DFT results

GGA-PBE predicts that tetragonal Ta$_{4}$C$_{5}$(001) surface (I4/m) (8.8 Å film) has an E$_{surf}$ of 1.5 J m⁻².